With PET-OMat-S (machine-learned potential), we obtain for a sheet of VReSe2S2 a ΔE_mix vs. isostructural 2D VReS4 and 2D VReSe4 of -2.624 meV per atom.